compound & space group & system & method & remark & result \\
\hline
BaV$_6$O$_{11}$ & Cmcm, #63 & neutral Va$_{\mathrm{O}}$, site 8f at 0 0.33 0.08, O-rich & r2SCAN+U & - & ΔM$_{net}$ 2 Bohr magnetons \\
Sr$_3$Al$_2$As$_4$ & C2/c, #15 & neutral Vac$_{\mathrm{Sr}}$, site 4e at 0 0.1 0.25, Sr-rich & r2SCAN+rVV10 & - & defect formation energy 4.53 eV \\
BaCu2SnSeS3 & P1 & (1-10) surface, ending in Cu over 2 S, from the bulk band edges & r2SCAN+rVV10 & - & valence band maximum below the vacuum level 5.27 eV \\
Mg$_2$GeSiN$_4$ & Pmn2$_1$, #31 & Al$_{\mathrm{Ge}}$ & r2SCAN with HSE06 band edges & further charges may be stable & (-/0) acceptor level above the valence band 1.04 eV; (-/0) acceptor level below the conduction band 2.93 eV \\
Ag$_2$Ti$_4$O$_9$ & C2/m, #12 & neutral Vac$_{\mathrm{O}}$, site 4i at 0.48 0 0.14, O-rich & DFT (r2SCAN) & - & defect formation energy without geometry optimisation 5.01 eV; ΔM$_{net}$ 0.0 Bohr magnetons \\
Ru$_2$VGa & Fm$\bar{3}$m, #225 & (111) surface plane, outermost layer half a layer of Ru, subsurface Ga & DFT (r2SCAN) & - & vacuum work function 4.60 eV \\
PtSi$_3$P$_2$ & P1, #1 & Vac$_{\mathrm{P}}$, site 1a at 0.94 0.56 0.6 & r2SCAN with HSE06 band edges & - & (0/+) donor level above the valence band 0.32 eV; (0/+) donor level below the conduction band 0.70 eV; (-/0) acceptor level above the valence band 0.56 eV; (-/0) acceptor level below the conduction band 0.46 eV \\
BiAsS$_3$ & Pnma, #62 & (100) surface plane, outermost layer S, subsurface As (out of AsS), S, S (out of AsS) and 2 Bi & r2SCAN+rVV10 & - & outward relaxation of surface S atoms relative to the slab center -0.01 Å \\
HoCuS$_2$ & Pnma, #62 & (101) surface plane, outermost layer S, subsurface Cu, from the bulk band edges & hybrid DFT (HSE06) & 4f levels left out & E$_{vac}$ − E$_{CBM}$ 3.49 eV \\
Ba6Pt2As & C2/m & - & r2SCAN+rVV10 & - & mean atomic volume 46.8 Å³ per atom \\
CrSb(PO$_4$)$_2$ & P2$_1$/m, #11 & (001) surface plane, outermost layer O, subsurface P, from the bulk band edges & hybrid DFT (HSE06) & - & E$_{vac}$ − E$_{CBM}$ 6.52 eV \\
magnesium heptaboride & Imma, #74 & (110) surface plane, outermost layer Mg, subsurface 2 B and, on the other side, outermost layer 2 B, subsurface B & DFT (r2SCAN) & - & avg. surface energy γ$_s$ 2.99 J m⁻²; offset of occupied surface levels above the VB edge 0.51 eV; surface LUMO depth below the bulk conduction band minimum 1.02 eV; average tensile surface stress (τ$_{11}$ + τ$_{22}$)/2 1.1 N/m \\
velikite (Cu$_2$HgSnS$_4$) & - & Mg$_{\mathrm{Cu}}$ & r2SCAN with HSE06 band edges & - & (0/+) donor level above the valence band 0.69 eV; (0/+) donor level below the conduction band 0.00 eV \\
AgCuGa$_2$Se$_4$ & I$\bar{4}$, #82 & (101) surface plane, outermost layer Ag, subsurface Se and Cu, from the bulk band edges & hybrid DFT (HSE06) & - & valence band maximum below the vacuum level 5.60 eV \\
wurtzite indium phosphide & - & In$_{\mathrm{P}}$, in the growth that favours it most & r2SCAN+rVV10 with HSE06 band edges & - & formation energy E$_f$ of the defect with charge +4 for a Fermi level at the top of the valence band 2.03 eV; formation energy E$_f$ of the defect with charge +3 for a Fermi level at the top of the valence band 1.71 eV; formation energy E$_f$ of the defect with charge +2 for a Fermi level at the top of the valence band 1.56 eV; formation energy E$_f$ of the defect with charge +1 for a Fermi level at the top of the valence band 1.70 eV; formation energy E$_f$ of the defect with charge 0 for a Fermi level at the top of the valence band 2.25 eV; formation energy E$_f$ of the defect with charge -1 for a Fermi level at the top of the valence band 3.13 eV \\
disilicon dinitride oxide & Cmc2$_1$, #36 & Na$_{\mathrm{Si}}$ & DD-RSH-CAM & further charges may be stable & ZPL of the conduction-band-to-defect transition (initial charge state -2) 3.92 eV; relaxation energy E$_{rel}$ (electron capture, initial charge -2) 1.73 eV; mean phonon energy E$_{ph}$ for capture of an electron by the -2 charge state 79 meV; classical energy barrier to non-radiative electron capture by the defect in charge state -2 0.69 eV; photoluminescence peak energy for radiative recombination of a conduction-band electron with the defect in charge state -2 2.19 eV; full width at half maximum of the emission band at 300 K for electron capture at charge -2 0.91 eV \\